First-principles data

1. InGaZnO4 (amorphous, low density, 5.53 g/cm³), O atom (bonded to 1 In and 2 Ga; to 2 In and 2 Ga without the defect; 2.56 Å from the defect) at an O vacancy holding two H (charge 0; as two H on metals; the missing O was bonded to 2 In, 1 Ga and 1 Zn; nearest metals Ga at 1.7 Å, Zn at 2.1 Å, In at 2.5 Å, In at 2.8 Å and Ga at 2.9 Å): HSE06 on r2SCAN geometries (remark: such values missed their lab check; a learned potential made the glass) nuclear quadrupole coupling constant C_Q of ¹⁷O -3.12 MHz
2. a 3-atom Au cluster on Co(0001), unreacted with the surface: RPBE (remark: the same calculation in r2SCAN+rVV10 missed its lab check) energy of the heaped or upright form less the flat-lying form 0.67 eV
3. gas-phase EI fragmentation InH(NH2)2 + e⁻ → [In(NH2)2]⁺ + H + 2e⁻: r2SCAN-D4//ωB97X-D3(BJ) (remark: not checked against measurements) thermochemical onset at 0 K 9.64 eV
4. HfO2 [Pca21, No. 29], palladium interstitial migration, path: the lowest for long-range travel along one line, charge 0: r2SCAN (remark: not checked against measurements) migration energy 0.87 eV, volume of migration, defined as +∂Em/∂p 3.3 Å³, ∂Em/∂ε_biax in the (001) plane, tensile strain positive -152 meV/%, strain coefficient of the migration energy under uniaxial tension along [100] -81 meV/%
5. reaction MoI4(g) + Si3H8(g) → MoSi2(s) + SiI4(g) + 4 H2(g): rev-vdW-DF2 (remark: this method missed its lab check, putting depositions too far uphill) electronic energy of reaction -3.69 eV, ΔG at 200 °C with each gas at 1 bar -4.96 eV, ΔG at 300 °C with each gas at 1 bar -5.19 eV, ΔG at 400 °C with each gas at 1 bar -5.42 eV
6. bare Cu(111), surface Cu atom (bonded to 9 Cu, and to Mo of the adsorbate; 0.2 Å below the adsorbate-free surface's top heavy atom) beside the adsorbed product of the step MoCl5 → MoCl4* + Cl*, coverage 1.14 per nm²: r2SCAN+rVV10 (remark: the product may have lower forms) Cu-Cu bond length (min) 2.37 Å, Cu-Cu bond length (max) 2.57 Å, surface–adsorbate Cu–Mo bond length 2.45 Å
7. dual cation-doped m-ZrO2 (P21/c) with Y on 6.25% and Gd on 6.25% of cation sites and charge-compensating vacancies on 3.12% of O sites, stress-free, one quasi-random Zr28Y2Gd2O62 cell: LDA (remark: not checked against measurements) average high-frequency dielectric constant ε∞ 5.12
8. δ-Ni2Si(100) slab (cell axes b < a < c) with Ni termination and a N(CH3)2 adsorbate layer, 1.05 nm² cell: rev-vdW-DF2 work function for an areal density of 3.8 adsorbates per nm² 3.63 eV, average net Bader charge on each adsorbate at 3.8 nm^-2 -0.52 e, work function for an areal density of 4.8 adsorbates per nm² 3.70 eV, average net Bader charge on each adsorbate at 4.8 nm^-2 -0.45 e, work function for an areal density of 5.7 adsorbates per nm² 3.60 eV, average net Bader charge on each adsorbate at 5.7 nm^-2 -0.41 e
9. reaction Ir(hfac)(CO)2* + H* → Ir(CO)2* + Hhfac* on Ir(111), Hhfac: hexafluoroacetylacetone (enol), hfac: hexafluoroacetylacetonate: optB88-vdW//rev-vdW-DF2 (remark: the same calculation in rev-vdW-DF2 missed its lab check; the saddle is only one stage's, and another may be higher; DFT didn't follow the whole path) barrier height from the separately adsorbed reactants 1.05 eV
10. monoclinic (P21/c) ZrO2 with Sc on 6.25% of the cation sites and compensating vacancies on 1.56% of the O sites, stress-free, one quasi-random Zr30Sc2O63 cell: r2SCAN+rVV10 Q_Bader(Sc), mean 2.11 e, Q_Bader(Zr), mean 2.68 e, Q_Bader(O), mean -1.34 e
11. amorphous Ga-Zn mixed oxide with a molar Ga-to-Zn ratio of 1:5, O atom (neighbours Zn at 1.89 Å (which has 4 O), Zn at 1.89 Å (3 O), Zn at 1.91 Å (4 O); 3.76 Å from the defect) at an O vacancy (charge +1; the missing O was bonded to 4 Zn; nearest metals Zn at 1.6 Å, Zn at 2.1 Å, Zn at 2.7 Å, Zn at 2.7 Å and Ga at 3.2 Å): HSE06 on r2SCAN geometries (remark: a learned potential made the glass; this form is never the stable one in HSE06) atomic s spin population ρs in the PAW sphere 0.003 electrons, p component of the local spin magnetization in the PAW sphere 0.037 electrons
12. Ge–Si bond cleavage in GeH2(SiH3)-SiH3 (a cluster model of SiGe) by F⁻ in aqueous solution, 3 further explicit waters, etchant at 1 mol/L, direct path with no adduct: DLPNO-CCSD(T)/CBS//B3LYP-D4 plus ωB97M-V/SMD solvation (remark: this method missed its lab check; the change with temperature is unreliable; ωB97M-V's barriers for Ge and SiGe are far above those from measured etch rates) log₁₀(k_TST/s⁻¹) per bond (80 °C, [etchant] = 1 M) -16.2
13. B in place of one Al atom 4.3 Å below the Al/Rh-terminated RhAl(110) surface: BEEF-vdW on rescaled rev-vdW-DF2 geometries (remark: the same calculation in rev-vdW-DF2 missed its lab check on pure metals) substitution energy of B for Al (B referenced to gas-phase BH3 minus 3/2 H2, Al to solid Al) 2.00 eV
14. wurtzite CdSe, sodium in an interstitial position (Na_{i}), in the growth that favours it most, with chemical potentials relative to the elements of -1.27 eV for Na: r2SCAN+rVV10 with HSE06 band edges (remark: a lower state may be missing; not checked against measurements) formation energy E_f of the defect with charge +1 for a Fermi level at the top of the valence band -1.06 eV, energy of defect formation with the Fermi level at the gap centre -0.27 eV
15. surface decomposition of SiHF* to SiF* + H* on the Si termination of tetragonal-phase WSi2(112): harmonic transition-state theory on r2SCAN+rVV10//rev-vdW-DF2 (remark: the same calculation in rev-vdW-DF2 missed its lab check on barriers; the surface itself rearranges; the barrier may be too low, as DFT didn't follow the whole path) log10(kf/s⁻¹) at 200 °C 5.5, log10(kf/s⁻¹) at 300 °C 6.7, log10(kf/s⁻¹) at 400 °C 7.6, log10(k_rev/s⁻¹) at 300 °C, per site at unit coverages 5.0
16. clean Mo(110), ordered monolayer of the alkyne C20H38 (R-C≡CH → RCC* + ½ H2, R = octadecyl), 4.77 molecules per nm², 1 per cell: r2SCAN+rVV10 on rev-vdW-DF2 geometries (remark: this kind of calculation missed its lab check; such changes were mostly too negative) work function shift relative to the uncoated surface -0.88 eV
17. GaAs, gadolinium-for-gallium substitution (GdGa), neutral, 1e20 defects/cm³: r2SCAN + T-matrix and Boltzmann transport (remark: this method missed its lab check) κ_lat at 300 K with the defects modeled as pure mass disorder 29.6 W m-1 K-1, κ_lat at 300 K with the defect modeled as a pure force-constant perturbation 21.1 W m-1 K-1
18. nitrogen–technetium neutral-atom pair in isolation, lowest electronic state found, relative to the separate atoms: scalar-relativistic MP2 (remark: not checked against measurements) two-body interaction energy at 0.7 Å separation 194.8 eV, two-body interaction energy at 0.8 Å separation 105.9 eV, two-body interaction energy at 0.9 Å separation 56.48 eV, two-body interaction energy at 1 Å separation 28.97 eV, two-body interaction energy at 1.1 Å separation 13.37 eV, two-body interaction energy at 1.2 Å separation 4.128 eV
19. low-quartz SiO2 (0001) surface covered with geminal silanols at 9.7 OH groups per nm², etch step (*O)2SiCl2 + Cl2(g) → (*O)SiCl3 + *OCl (Cl2 breaking the Si-O back bond), 1.44 nm² cell: rev-vdW-DF2//r2SCAN+rVV10 (remark: r2SCAN+rVV10 missed its lab check on barriers; a lower path may exist) E_act (adsorbed reactants → TS) 2.43 eV, energy of the transition state with respect to the infinitely separated reactants 2.17 eV, reverse barrier height 0.16 eV, overall activation energy (maximum energy increase from any state to any subsequent state) 2.43 eV
20. gas-phase dissociative electron attachment e⁻ + CoCp(CO)(N2) → CoCp(CO)⁻ + N2: PBE0-D3(BJ)//ωB97X-D3(BJ) (remark: not checked against measurements; the double hybrid and the other functionals disagree; a ground state's spin is unsure) thermochemical onset at 0 K -0.58 eV
21. gas-phase reaction GaMe2Cl + HF → GaMeFCl + CH4: r2SCAN-D4//PBE0-D3(BJ) (remark: not checked against measurements; the barrier from the reactants' complex may be much higher) enthalpy of activation at 298 K (one step, relative to separated reactants) 16.3 kJ mol⁻¹
22. gas-phase oxidative addition Ir(C2H4)Cp + CH3CH2I → Ir(C2H4)(C2H5)CpI: ωB97X-D3(BJ) entropy of the singlet transition state relative to the separated reactants at 298 K and 1 bar -184.5 J/(mol K), change in zero-point energy on going from the free reactants to the singlet transition state 3.5 kJ mol⁻¹
23. bare Pt(111), acetylacetone (enol) adsorbed, 1.07 nm² cell: transition-state theory on r2SCAN+rVV10 (remark: its electronic state is in doubt) kB T² d ln k_des/dT for molecular desorption at 250 °C 1.48 eV, log10 of the frequency factor for molecular desorption in s⁻¹ at 250 °C 19.4, log10 of the first-order rate constant for molecular desorption in s⁻¹ at 150 °C 1.7, log10 of the first-order rate constant for molecular desorption in s⁻¹ at 250 °C 5.1, log10 of the first-order rate constant for molecular desorption in s⁻¹ at 350 °C 7.4, log10 of the first-order rate constant for molecular desorption in s⁻¹ at 450 °C 9.0
24. Cu atom occupying an Ru site in amorphous Ru50Ti50, mean over sites: r2SCAN (remark: this method missed its lab check; a learned potential made the glass; sites were chosen for an easy hop of the host's atom) ΔQ relative to Ru self-diffusion (ΔEm − Eb, vacancy mechanism, Eb > 0 for attraction) -0.09 eV